First-principles data

1. A15 SnTa₃: PBEsol crystal density 15.10 g/cm^3, ΔE vs. competing phases 2 meV/atom, DOS at the Fermi level 1.36 per eV per atom
2. Hg2In4O2S5Cl2 (Pm): r2SCAN+rVV10 net magnetic moment μ 0.00 μB/atom
3. monoclinic As2Se3 (P21/c): r2SCAN+rVV10, without spin-orbit coupling, at 300 K electron effective mass for density of states calculations 2.82 m_0, hole density-of-states effective mass 1.90 m_0
4. AlBS₃ (#173): r2SCAN ΔH_f -0.85 eV/atom
5. Br₅LiO₄W₂ (#2), (100)-oriented surface: r2SCAN+rVV10 (remark: perhaps lowered by a distortion) surface formation energy 0.12 J/m2
6. Be6GeO8 (P-42m): r2SCAN average volume per atom 7.8 Å3/atom
7. Gd9Ti6NbO28 (R-3m): HSE06, on the structure from r2SCAN, of the electrons alone, at long wavelengths optical refractive index 2.194, Δn 0.065
8. Ni₄YZn₈ (#139): r2SCAN modulus of rigidity 53 GPa, E 139 GPa
9. DyGaZn (#62): r2SCAN (remark: 4f moments left out) net magnetic moment μ 0.03 μB/atom
10. C₅MgSi₅ (#156): r2SCAN theoretical direct gap E_g^dir 3.56 eV
11. AlSiS3 (R-3), temperature: 300: HSE06+D3 highest principal lattice thermal conductivity at room temperature from the Peierls–Boltzmann equation with the HSE06 hybrid functional 23.17 W/(m K), isotropic average of κ_l at room temperature in the absence of isotopic disorder (HSE06 Boltzmann transport calculation) 16.96 W/(m K), four-phonon scattering rate normalized to the total rate for heat-carrying phonons at room temperature (BTE at the HSE06 level) 3.5 %, Λ_50 at room temperature (phonon BTE, HSE06) 69.0 nm, κ_lat (a axis, 300 K, HSE06 BTE) 23.17 W/(m K), κ_L along b at room temperature (BTE, HSE06) 23.17 W/(m K)
12. As₂AuCuTe₂ (#9), temperature: 600, bands: hse06, carriers: electrons, doping: 19: strained cells' levels (r2SCAN, without spin-orbit coupling) electron deformation potential 1.9 eV
13. ZnGaON (Pmc21): r2SCAN crystal density 5.86 g/cm^3, ΔE vs. competing phases 76 meV/atom, cohesive energy 4.06 eV/atom
14. ScBr3 (R-3c): r2SCAN net magnetic moment μ 0.00 μB/atom
15. Sr3RuO5 (P4/mmm), double counting: following, bands: r2scan, kelvin: 600, wavelength: 633: r2SCAN+DMFT at 600 K with no U on the anions, paramagnetic, from the conductivity under 0.5 eV plasma energy from the DMFT conductivity integrated up to 0.5 eV 2.56 eV
16. Au₃CsIn₄ (#123): r2SCAN crystal density 9.24 g/cm^3, cohesive energy 2.86 eV/atom, DOS at the Fermi level 0.42 per eV per atom
17. C14 ScMn2 (P63/mmc), no spin: r2SCAN average volume per atom 13.6 Å3/atom
18. AgAlAuGaTe₄ (#82), temperature: 300: r2SCAN lattice thermal conductivity along the most conductive direction at room temperature (BTE, r2SCAN) 0.48 W/(m K), isotope-pure κ_ph at room temperature, averaged over directions (BTE, r2SCAN) 0.44 W/(m K), four-phonon contribution to the total scattering rate of heat-carrying phonons at room temperature (BTE, r2SCAN) 35.0 %, Λ at κ_cum/κ_L = 0.5 (r2SCAN phonon BTE, 300 K) 7.9 nm, a-axis lattice thermal conductivity at room temperature (r2SCAN, phonon BTE) 0.48 W/(m K), lattice contribution to the thermal conductivity along b at room temperature (Boltzmann transport, r2SCAN meta-GGA) 0.48 W/(m K)
19. Nd2NiPdO5 (P41): r2SCAN (remark: 4f moments left out) net magnetic moment μ 0.00 μB/atom
20. AgCuMg₂Sb₂ (#120): r2SCAN crystal density 6.12 g/cm^3, cohesive energy 2.81 eV/atom
21. Ba₆CoO₁₈Sc₂Ta₃ (#166): HSE06 theoretical bandgap energy 4.52 eV
22. BO₃Pb (#167): r2SCAN ΔH_f -1.77 eV/atom
23. BiLiSc (#216): r2SCAN B_0 49 GPa
24. W2Si3As3S4 (P-6), temperature: 300: Boltzmann equation in r2SCAN+rVV10 mean κ_lat at room temperature obtained by solving the phonon Boltzmann equation with r2SCAN force constants 62.37 W/(m K), lowest principal lattice thermal conductivity at room temperature from the phonon Boltzmann equation with r2SCAN force constants 1.45 W/(m K), κ_ph anisotropy ratio (max/min, 300 K, r2SCAN-BTE) 63.93, average relative linewidth ⟨Γ/ω⟩ at room temperature from the r2SCAN phonon Boltzmann equation 0.19 %, off-diagonal share of the lattice thermal conductivity at room temperature from r2SCAN Boltzmann transport 0.69 %
25. Cl₃CsGe (#217): HSE06 theoretical direct gap E_g^dir 2.31 eV
26. cubic perovskite O₃SiSr, temperature: 300: HSE06 κ_L,c (300 K, BTE, HSE06) 17.32 W/(m K)
27. InMgSbTe (#160): r2SCAN+rVV10 ΔH_f -0.56 eV/atom
28. F₂Ga₂O₁₀SnV₄ (#8): r2SCAN+U crystal density 4.30 g/cm^3, ΔE vs. competing phases 67 meV/atom
29. MgMo₂O₄ (#227): r2SCAN+U crystal density 5.49 g/cm^3, ΔE vs. competing phases -4 meV/atom
30. C₃OTi₄ (#221): r2SCAN average volume per atom 9.9 Å3/atom
31. D03 CoFe₃ (#225), (111)-oriented surface: r2SCAN surface formation energy 2.87 J/m2
32. Cd₂Li₁₄Mg₄Si₇Te₂₈Zn (#82): r2SCAN modulus of rigidity 12 GPa, E 31 GPa